First-principles data

Calculations on intermetallic FeCo3Ga4 (Im-3m, No. 229) with r2SCAN yield a crystal density of 8.90 g/cm³, a formation energy ΔE_cp relative to the most competing phases of 92 meV atom⁻¹, an E_coh per atom of 3.90 eV per atom and a density of states at the Fermi level of 0.34 per eV per atom.